Computed values

Sc4C2SbTe(11-20) surface (space group P-6m2), 3.4 Å thick by DFT (r2SCAN) => mean nearest-neighbor separation 2.310 Å, distance between the top and bottom atomic planes of the slab 3.167 Å, shortest nearest-neighbor distance 2.083 Å
ZrTiS2Se2 (space group P2/m) by rev-vdW-DF2 => DOS within ~0.2 eV of E_F 0.134 states/eV per atom
β-hafnium molybdate, tantalum dopant on a hafnium site (Ta_Hf), 1/4 substitution by hybrid DFT (HSE06) (remark: doubtful: it includes the strain energy of another functional's geometry) => energy of substitution 3.10 eV
TaMoS2Se2 (space group P2/m), sheet, 1 layer by HSEsol (remark: doubtful) => work function φ 6.08 eV
RhTeBr (space group P3m1), isolated sheet, layer count 1 by GW (G0W0@r²SCAN) => computed direct gap E_g,dir 2.849 eV
Ir2Co2NiAl5 (space group P2/m) by DFT (PBEsol) => volume per atom 12.3 Å³ per atom
Fe6IrGa (space group R-3m) by MS1 => DOS within ~0.4 eV of E_F 0.657 states/eV per atom, electron spin polarization in an energy window around E_F -18.78 %, highest spin moment of any atom 2.575 Bohr magnetons
ScRu2CoGa4(11-20) surface (space group R-3m), 10.6 Å thick by hybrid DFT (HSE06) => computed electronic band gap 0.00 eV
TiGeTe4 (space group Cmc21), Sb substituting for Te (site 4 of 4), 1 in 24 by HSE06+D3(BJ) => computed largest spacing between adjacent energy levels near the Fermi level 0.292 eV, computed gap between the highest occupied and lowest unoccupied levels 0.000 eV
Zr2S3 (space group C2/m), neutral sulfur vacancy defect (Vac_S) (site 2 of 2), supercell of 30 atoms, under sulfur-rich conditions by r²SCAN+D3(BJ)-ATM => formation energy E_f 4.12 eV
PtNiF2 (space group R-3m), neutral interstitial fluorine (F_i), 36-atom supercell by DFT (r2SCAN) => maximum host-atom displacement Δr_max 0.284 Å
ordered Ta0.8Nb0.2Mo(101) surface (space group P4/mmm), 9.4 Å thick by r²SCAN+SOC => work function φ 3.90 eV
HfAl2Ga (space group F222) by DFT (r2SCAN) => volume per atom 16.8 Å³ per atom
RbHS (space group Cmcm), (100) surface, 9.8 Å film by MS1 => computed direct gap E_g,dir 3.615 eV
SrCa4Mg (space group P4/mmm), (101) surface, 11.6 Å film by HSE12s => work function φ 2.82 eV
V2ZnN (space group P6_3/mmc), neutral antisite nitrogen on the zinc sublattice (N_Zn), 32-atom supercell by rev-vdW-DF2 => DOS within ~0.4 eV of E_F 0.663 states/eV per atom